DFT results

| Formula | Space group | Theory | B_0 [GPa] |
|---|---|---|---|
| RbTa22Nb4S4 (rubidium tantalum niobium sulfide) | P4/mmm | r2SCAN | 105 |
| NiZnAs (nickel zinc arsenide) | F-43m | r2SCAN | 116 |
| ZnGaPS | Pmn2_1 | r2SCAN | 82 |
| Ba5O4F2 | P-3m1 | r²SCAN+rVV10 | 73 |
| Ca3Gd9Al13Si7O44N4 | C2 | r2SCAN | 183 |
| Co8Ga7Ge5 (cobalt gallium germanide) | P3m1 | r2SCAN | 163 |
| Ba3Mo2O9 | R-3c | r2SCAN | 77 |
| Zn4WN4Te | I-4 | r2SCAN | 125 |
| Ga3IrO6 (gallium iridium oxide) | P2_1/m | r2SCAN | 183 |
| TaW2As (tantalum tungsten arsenide) | P4/nmm | r2SCAN | 151 |
| Nb4O7 (niobium oxide) | P-1 | r2SCAN | 100 |
| Nd3Ni4As4 | Immm | r2SCAN | 114 |
| CuSe (copper selenide) | P6_3mc | r²SCAN+rVV10 | 79 |
| Cu2HfI6 (copper hafnium iodide) | P2_1/c | r²SCAN+rVV10 | 15 |
| Rh2Pd6ZnIn7 | Fd-3m | r²SCAN+rVV10 | 152 |
| Sc3In3Se4S2 | P-3m1 | r²SCAN+rVV10 | 50 |
| Sc4O | P63/mmc | PBEsol | 80 |
| Au3NbTe4 | P-43m | r²SCAN+rVV10 | 34 |
| CaHf(BO3)2 | R-3 | r2SCAN | 125 |
| Cs2Rb11Ag2P5 (cesium rubidium silver phosphide) | P6_3/mmc | r²SCAN+rVV10 | 17 |
| CsBa6TiRu4O18 | P-3m1 | r²SCAN+rVV10 | 75 |
| La6Zn2O6Te2Se3 | Imm2 | r2SCAN | 70 |
| NdSc7Hf8N16 | R-3m | r2SCAN | 236 |
| Tl8Al4Si2Te3Se11 | P1 | r²SCAN+rVV10 | 18 |